Computed values

crystal & space group & case & theory & remark & result \\
\hline
ZrSn2GeO8 & Cmm2 & - & SevenNet-0 (machine-learned potential) & - & average volume per atom 12.0 Å3/atom \\
InGaAl2O6 & Cm & +1% uniaxial strain along [100] & PBE & doubtful & direction-averaged hole mass mh (harmonic mean) 3.697 m0 \\
Fe3O4 (ferroferric oxide) & Fd-3m & +0.8% biaxial strain in the (110) plane & PET-OMat-S (machine-learned potential) & not the ground state & strain energy 1.241 meV atom⁻¹; average of the two in-plane principal stresses (tension taken as positive) 2.046 GPa \\
Si2CGe & P-4m2 & +2% biaxial strain in the (001) plane & PET-OMat-S (machine-learned potential) & - & average volume per atom 15.7 Å3/atom \\